- 4H-SiC, vacancy–titanium complex (V_C–Ti_Si), 4H polytype, charge -1, spin 1/2, on the hexagonal site of C and the quasi-cubic site of Si, about Cs symmetry, nucleus: C with 4 Si at 1.88 to 1.93 Å, 3.42 Å from the atom with the most spin, mean of 2 alike: HSE ¹³C Fermi contact term a 47.4 MHz, ¹³C anisotropic hyperfine parameter b (A∥ = a + 2b) 5.85 MHz, spin density integrated over the atom's Voronoi cell 0.067 electrons, atomic s spin population ρ_s (PAW sphere) 0.007 electrons, spin-up minus spin-down p occupation in the atom's PAW sphere 0.032 electrons